Calculated properties

bare Mo(110) versus amorphous Si2N2O with 1.7 NH2, 3.4 OH and 3.4 NH per nm², initial uptake of bis(ethylbenzene)molybdenum with no inhibitor, precursor at 10 Pa by transition-state theory on rev-vdW-DF2//r2SCAN+rVV10 (no better than guessing on published processes) (remark: this method missed its lab check on sticking probabilities; first steps on ideal surfaces, not a film's selectivity; one patch of a glass that a learned potential made; the limits are for a further step that takes 1 s or no time; the slab has a lower form; this approach missed its lab check on selectivity; uptake on Mo(110) may be too high; uptake on Si2N2O is rough) → lower limit of log10 of the uptake rate on Mo(110) over that on Si2N2O (150 °C) 13.1, lower limit of log10 of the uptake rate on Mo(110) over that on Si2N2O (250 °C) 11.8, lower limit of log10 of the uptake rate on Mo(110) over that on Si2N2O (350 °C) 10.9, upper limit of log10 of the uptake rate on Mo(110) over that on Si2N2O (150 °C) 19.6, upper limit of log10 of the uptake rate on Mo(110) over that on Si2N2O (250 °C) 19.5, upper limit of log10 of the uptake rate on Mo(110) over that on Si2N2O (350 °C) 19.4